ωB97M-V/SMD//B3LYP-D4 gives the first intermediate in the aqueous cleavage of the Si-O bond of SiF-O at a corner of the prism Si6O9, on the edge between its two triangles, whose other corners bear H (a cluster model of SiO2) by H3PO4 (3 further explicit waters, etchant at 1 mol/L, associative path; at this point: adduct) a WBI of the Si–O bond to the leaving group of 0.65, a charge of the central Si in Knizia's intrinsic atomic orbital scheme of 1.92 e and an IAO atomic charge on the departing O atom of -1.01 e.
ωB97M-V/SMD//B3LYP-D4 gives the first intermediate in the aqueous cleavage of the Si-O bond of Si-OH at a corner of the cage Si4O6, whose other corners bear H (a cluster model of SiO2) by water (3 further explicit waters, in pure water, associative path; at this point: adduct) a WBI of the Si–O bond to the leaving group of 0.77, a charge of the central Si in Knizia's intrinsic atomic orbital scheme of 1.87 e and an IAO atomic charge on the departing O atom of -0.89 e.
ωB97M-V/SMD//B3LYP-D4 gives the first intermediate in the aqueous cleavage of the Si-O bond of Si-OH at a corner of the cube Si8O12, whose other corners bear H (a cluster model of SiO2) by HF2⁻ (3 further explicit waters, etchant at 1 mol/L, associative path; at this point: adduct) a WBI of the Si–O bond to the leaving group of 0.69, a charge of the central Si in Knizia's intrinsic atomic orbital scheme of 1.91 e, an IAO atomic charge on the departing O atom of -0.87 e and a Wiberg bond order of the new Si–F bond of 0.46.
ωB97M-V/SMD//B3LYP-D4 gives the second intermediate in the aqueous cleavage of the Si-O bond of SiF3-OSi(OH)3 (a cluster model of SiO2) by HF (4 further explicit waters, etchant at 1 mol/L, associative path; at this point: adduct) a WBI of the Si–O bond to the leaving group of 0.57, a charge of the central Si in Knizia's intrinsic atomic orbital scheme of 1.98 e and an IAO atomic charge on the departing O atom of -1.04 e.
ωB97M-V/SMD//B3LYP-D4 gives the first transition state in the aqueous cleavage of the Si-O bond of Si(OH)F2-OSi(OH)3 (a cluster model of SiO2) by F⁻ with NH4⁺ (3 further explicit waters, etchant at 1 mol/L, its parts already together, associative path; at this point: Si-F forms) a WBI of the Si–O bond to the leaving group of 0.73, a charge of the central Si in Knizia's intrinsic atomic orbital scheme of 2.03 e, an IAO atomic charge on the departing O atom of -1.02 e and a bond order (Wiberg) of the nascent Si–F bond of 0.17.
ωB97M-V/SMD//B3LYP-D4 gives the second transition state in the aqueous cleavage of the Si-O bond of Si(OH)F2-OSi(OH)3 (a cluster model of SiO2) by HO2⁻ (keeping its O-O bond) (3 further explicit waters, etchant at 1 mol/L, associative path; at this point: Si-O forms) a WBI of the Si–O bond to the leaving group of 0.57, a charge of the central Si in Knizia's intrinsic atomic orbital scheme of 1.90 e, an IAO atomic charge on the departing O atom of -1.02 e and a bond order (Wiberg) of the nascent Si–O bond of 0.21.
ωB97M-V/SMD//B3LYP-D4 gives the first transition state in aqueous cleavage of the Si-O bond of Si(OSiH3)(OH)F-OSiH3 (cluster model of SiO2) by HF2⁻ with NH4⁺ (3 further explicit waters, etchant at 1 mol/L, its parts already together, associative path; at this point: Si-F forms) a WBI of the Si–O bond to the leaving group of 0.72, a charge of the central Si in Knizia's intrinsic atomic orbital scheme of 1.96 e, an IAO atomic charge on the departing O atom of -1.01 e and a bond order (Wiberg) of the nascent Si–F bond of 0.22.
ωB97M-V/SMD//B3LYP-D4 gives the fourth intermediate in the aqueous cleavage of the Si-O bond of SiF3-OSi(OH)3 (a cluster model of SiO2) by OH⁻ (6 further explicit waters, etchant at 1 mol/L, associative path; at this point: adduct) a WBI of the Si–O bond to the leaving group of 0.53, a charge of the central Si in Knizia's intrinsic atomic orbital scheme of 1.91 e and an IAO atomic charge on the departing O atom of -1.04 e.
ωB97M-V/SMD//B3LYP-D4 predicts that the second transition state in the aqueous cleavage of the Si-O bond of Si(OH)2F-OSiH3 (a cluster model of SiO2) by water (4 further explicit waters, in pure water, associative path; at this point: H transfer) has a WBI of the Si–O bond to the leaving group of 0.68, a charge of the central Si in Knizia's intrinsic atomic orbital scheme of 1.92 e and an IAO atomic charge on the departing O atom of -1.03 e.
ωB97M-V/SMD//B3LYP-D4 gives the second saddle point along the reaction coordinate for Si–O cleavage by H2PO4⁻ in water (SiO2 modeled as a Si(OSiH3)2(OH)-OH cluster) (3 further explicit waters, etchant at 1 mol/L, associative path; at this point: H transfer) a WBI of the Si–O bond to the leaving group of 0.48, a charge of the central Si in Knizia's intrinsic atomic orbital scheme of 1.86 e and an IAO atomic charge on the departing O atom of -0.80 e.
ωB97M-V/SMD//B3LYP-D4 predicts that the third transition state in the aqueous cleavage of the Si-O bond of Si(OSiH3)(OH)2-OH (a cluster model of SiO2) by F⁻ with NH4⁺ (3 further explicit waters, etchant at 1 mol/L, its parts already together, associative path; at this point: Si-O breaks and H transfer) has a WBI of the Si–O bond to the leaving group of 0.25, a charge of the central Si in Knizia's intrinsic atomic orbital scheme of 1.93 e and an IAO atomic charge on the departing O atom of -0.74 e.
ωB97M-V/SMD//B3LYP-D4 predicts that the fourth transition state (TS4) of water attack on the Si-O bond of the SiO2 model cluster SiF3-OSi(OH)3 in aqueous solution (1 further explicit water, in pure water, associative path; at this point: Si-O breaks) has a WBI of the Si–O bond to the leaving group of 0.29, a charge of the central Si in Knizia's intrinsic atomic orbital scheme of 2.05 e and an IAO atomic charge on the departing O atom of -0.86 e.